Simulation summary

[DD-r²SCAN + one-dimensional multiphonon theory with HSE06 coupling] wurtzite GaN in P63mc, no. 186, vacancy–vacancy defect pair (VN–VGa), net spin 2 μB at charge +2 and 1 μB at charge +1 (remark: such values missed their lab check badly, and real capture can be far faster): hole capture cross-section σ_p at 300 K via direct multiphonon emission, defect charge q = +1 before capture = 1.7e-19 cm²
[DFT-r2SCAN] polar orthorhombic (Pca21) ZrO2 with Gd on 6.25% of the cation sites and F on 3.12% of the anion sites, stress-free, one quasi-random Zr30Gd2O62F2 cell, single domain, axis 1 the long one and 3 along the polarization as counted from fluorite (remark: not checked against measurements): piezoelectric modulus d33 = -1.9 pm/V, piezoelectric modulus d31 = -3.9 pm/V, piezoelectric modulus d32 = -2.6 pm/V, piezoelectric modulus d15 = -3.7 pm/V, piezoelectric modulus d24 = 9.4 pm/V, d33,f with in-plane substrate clamping, along c = -3.82 pm/V
[RPBE on rescaled rev-vdW-DF2 geometries] F substituting for one Cu atom at a depth of 1.0 Å in Al-terminated θ-CuAl2(001), F relaxes off the site (remark: the same calculation in rev-vdW-DF2 missed its lab check on pure metals): substitution energy ΔE_sub (F source: HF gas minus 0.5 H2, Cu sink: solid Cu) = -0.37 eV, segregation energy ΔE_seg referenced to a like site 3.5 Å beneath the surface (negative values favour this site) = -1.52 eV
[a mean-field microkinetic model on rev-vdW-DF2 (worse than guessing on published processes)] Rh thermal ALD on Rh(111) with RhH(PF3)4 as the precursor and HCHO as the co-reactant, doses: 10 Pa for 2 s then 100 Pa for 10 s, with 5 s purges (remark: this model missed its lab check; no growth of Rh, with solid Rh2P favoured; that may be false, as this functional puts deposition too far uphill; the precursor alone deposits more if its residues can form a compound): net Rh atom uptake per ALD cycle at 400 °C = 0.032 atoms/nm²
[r²SCAN+rVV10] otherwise H-covered 4H-SiC(11-20), reaction H2O(g) → OH* + H* (dissociative adsorption; OH goes to the Si atom and H to the C atom) at two bonded surface atoms (bare Si and bare C), 1.07 nm² cell: zero-point vibrational contribution to the activation energy out of the adsorbed precursor state = -0.10 eV, zero-point energy correction to the transition-state energy relative to the separated reactants = 0.03 eV, ZPE correction to the adsorption energy of the unreacted adsorbed state = 0.13 eV, zero-point energy correction to the reaction energy from the separated reactants to the product = 0.11 eV
[r²SCAN+rVV10//rev-vdW-DF2] surface reaction Al(N(CH3)2)3F(ads) → Al(N(CH3)2)2F(ads) + N(CH3)2(ads) on RhAl(110) with mixed Al/Rh termination (remark: the same calculation in rev-vdW-DF2 missed its lab check; DFT didn't follow the whole path): activation energy from the adsorbed reactant = 0.53 eV
[rev-vdW-DF2//r²SCAN+rVV10] clean W(110) surface, reaction MoO2Cl2 → MoOCl2* + O* at a full inhibitor layer of acetylacetone (enol) (bound by Hacac → C5H7O2* + ½ H2; 2.7 per nm²), 1.48 nm² cell (remark: not checked against measurements; from a constrained structure, not a true saddle; the top may be a constrained point on the way into the layer): transition-state energy relative to the separated reactants = -0.03 eV, ΔE_TS = E_TS(with inhibitor) − E_TS(without inhibitor), best site on each surface = 4.34 eV
[DFT-r2SCAN] non-crystalline InGaZnO4, O atom (bonded to 1 In and 2 Ga; 2.93 Å from the defect) at an O vacancy holding one H (charge -1; as H on metal; the missing O was bonded to 1 In and 3 Zn; nearest metals Zn at 1.7 Å, Zn at 1.9 Å, Zn at 2.6 Å, In at 3.1 Å and Ga at 3.3 Å) (remark: such values missed their lab check; a learned potential made the glass; metals trap two of the electrons, and in HSE06 such forms are almost never as stable as charge +1): ¹⁷O quadrupole coupling constant (C_Q) = 5.73 MHz, η_Q = 0.20
[PBE0-D3(BJ)//ωB97X-D3(BJ)] gas-phase dissociation Ru(CO)4(thf) → Ru(CO)4 + THF, thf: tetrahydrofuran (remark: not checked against measurements): bond dissociation energy at 0 K = 0.60 eV
[r²SCAN+rVV10] clean Ru(0001) surface, reaction APTES → C9H22NO3Si* + H* (by C-H scission; APTES = (3-aminopropyl)triethoxysilane), 1.01 nm² cell (remark: crowded by its periodic images): C–H separation at the saddle point for the bond that breaks = 1.43 Å, lower bound on the magnitude of the imaginary vibrational frequency at the transition state = 806 cm-1, zero-point energy correction to the transition-state energy relative to the separated reactants = -0.16 eV
[ωB97M-V//ωB97X-D3(BJ)] gas-phase reaction GeCl3(OCH2CF3)⁻ → GeCl2(OCH2CF3)⁻ + Cl (remark: not checked against measurements): ΔE of dissociation at 0 K = 1.82 eV
[r²SCAN-D4//ωB97X-D3(BJ)] gaseous FeH(CO)2, name: dicarbonylhydridoiron (remark: a ground state's spin is unsure): doublet-state electronic energy with respect to the quartet state = -0.20 eV
[r²SCAN+rVV10] substrate-free film with 6 layers of cations cut parallel to (001) from a theta-phase Al2O3 crystal (C2/m), indexed on a 11.8 × 2.9 × 5.6 Å cell, 2×1 cell, with 1 H2O taken up on each face per 34 Å² cell (remark: not checked against measurements): cation Bader charge averaged over cation layer 1 on both sides (layer 1 = outermost) = 2.50 e, cation Bader charge averaged over cation layer 2 on both sides (layer 1 = outermost) = 2.50 e, cation Bader charge averaged over cation layer 3 on both sides (layer 1 = outermost) = 2.50 e
[RPBE//r²SCAN+rVV10] α-cristobalite SiO2(101) slab terminated by 4.9 single Si–OH groups per nm² of surface, etch step (*O)SiF3 + CH2F2(g) → *OCH2F + SiF4(g) (CH2F2 breaking the last Si-O back bond; once the site has reacted with 2 HF), 1.63 nm² cell (remark: r2SCAN+rVV10 missed its lab check on barriers): forward barrier from the adsorbed state = 3.32 eV, transition-state energy relative to the separated reactants = 3.35 eV, E_a,rev (from adsorbed products) = 3.27 eV
[rev-vdW-DF2//r²SCAN+rVV10] amorphous Ta2O5 with 4.7 OH/nm², reaction O-H* + Ru(EtCp)2 → O-Ru(EtCp)* + EtCpH (Ru(EtCp)2 = bis(ethylcyclopentadienyl)ruthenium) at a full inhibitor layer of butylphosphonic acid (bound by BuPO3H2 + OH* → PC4H10O3* + H2O; 4.7 per nm²), less one molecule per cell,, 1.27 nm² cell (remark: not checked against measurements; from a constrained structure, not a true saddle; one patch of a glass that a learned potential made; the reference layer relaxed to a lower form; the slab has a lower form): transition-state energy relative to the separated reactants = 2.60 eV, activation energy E_a referenced to the adsorbed state = 3.28 eV, ΔE_TS = E_TS(with inhibitor) − E_TS(without inhibitor), best site on each surface = 2.32 eV
[r²SCAN+rVV10 on rescaled r²SCAN geometries] ZrN in Fm-3m, no. 225, bound H–vacancy pair, with the vacancy on the Zr site,, H next to 1 N, including the vacancy's formation, H taken from H2 gas, removed Zr referred to the pure element (remark: not checked against measurements): E_sol (no ZPE) = 3.44 eV, energy of dissolution (r2SCAN ZPVE included) = 3.58 eV
[RPBE//r²SCAN+rVV10] hydroxylated m-HfO2(-111) (2.3 terminal OH/nm², 2.3 bridging OH/nm², 2.3 H2O/nm²), etch step HCl(g) → Cl (on 1 Hf) + H (on 1 O) (HCl splitting its H-Cl bond, starting over Hf and O), 1.31 nm² cell (remark: not checked against measurements): reaction energy with the separated reactants as the zero of energy = -0.72 eV, E_product − E_reactants for the same dissociation (reactants separated, product the lowest in energy found and possibly bonded otherwise than written) = -0.81 eV
[r²SCAN+rVV10] TiN(111), with a full layer of O in the places of the next N, after adsorbing 3.2 Cl per nm², 0.93 nm² cell (remark: a rebuilt layer, which a real surface needn't reach): mean Bader charge of added Cl bonded to 1 Ti = -0.54 e, ⟨d(Cl–Ti)⟩ for added Cl bonded to 1 Ti = 2.190 Å
[DFT-r2SCAN] amorphous mixed oxide of indium, gallium and zinc in the atomic proportions 4:1:1, O atom (bonded to 4 In; 2.75 Å from the defect) at an O vacancy holding one H (charge +1; as H on metal; the missing O was bonded to 3 In and 1 Zn; nearest metals Zn at 1.9 Å, In at 2.1 Å, In at 2.2 Å, In at 2.4 Å and In at 3.6 Å) (remark: not checked against measurements; a learned potential made the glass; without the cell's charged background, about 0.2 eV higher per unit of positive charge; with the core hole its sign may differ): initial-state O 1s core-level binding energy shift relative to the O average in the defect-free film = -0.28 eV, O 1s BE shift (initial state only, same atom, defective minus pristine) = 0.04 eV
[r²SCAN molecular dynamics] clean Pt(111) surface, one impact of a neutral 6.8 eV Xe atom, incident at 45° from the normal, on a line that passes 1.40 Å from Pt at the top and 1.12 Å from Pt at the top, slab at 0 K, depths below the host's highest atom, negative above it (remark: one trajectory, not a mean): kinetic energy (KE) of the bombarding particle after 1.3 fs = 6.86 eV, kinetic energy (KE) of the bombarding particle after 24 fs = 6.90 eV, kinetic energy (KE) of the bombarding particle after 44.4 fs = 6.92 eV, kinetic energy (KE) of the bombarding particle after 64.8 fs = 6.78 eV, kinetic energy (KE) of the bombarding particle after 85.7 fs = 6.28 eV, kinetic energy (KE) of the bombarding particle after 107.9 fs = 5.01 eV
[HSE06 on r²SCAN geometries] amorphous mixed oxide of indium, gallium and zinc in the atomic proportions 1:3:6, Ga atom (bonded to 4 O; 3.40 Å from the defect) at interstitial H (charge +1; as a hydroxyl; nearest metals Zn at 2.5 Å, Zn at 2.5 Å, Zn at 2.5 Å, In at 2.6 Å and Zn at 3.1 Å) (remark: such values missed their lab check; a learned potential made the glass): C_Q(⁷¹Ga) = -17.0 MHz
[ωB97M-V/C-PCM//B3LYP-D4] aqueous oxidation of the Si-Si bond of Si(OSiH3)(SiH3)2-SiH3 (a cluster model of silicon under its native oxide) by H2O2, 3 further explicit waters, etchant at 1 mol/L, multistep oxidation (remark: this method missed its lab check; in ωB97M-V/SMD it lies below a neighboring minimum, so is no barrier from that side): ΔG‡(TS1) relative to separated reactants (Si–O formation + 2 H transfers, 25 °C) = 92.6 kJ/mol
[DFT (LDA)] antipolar Pbca polymorph of Hf0.5Zr0.5O2 co-substituted with lanthanum (6.25% of metal sites) and titanium (3.12% of metal sites) and compensated by oxygen vacancies (1.56% of oxygen sites), stress-free, one quasi-random Zr15Hf14La2TiO63 cell (remark: not checked against measurements): calculated bandgap energy (counting any defect levels) = 3.10 eV
[RPBE//rev-vdW-DF2] Ta(NH2)Cl(ads) → Ta(NH2)(ads) + Cl(ads) on ε-TaN(10-11) (N termination) (remark: this method puts whole depositions too far uphill): reaction energy with each species adsorbed separately = 0.46 eV